Ba2CuTeO6 (space group No. 12), at the r²SCAN equilibrium geometry
functional: mTASK
computed direct band gap: 1.53 eV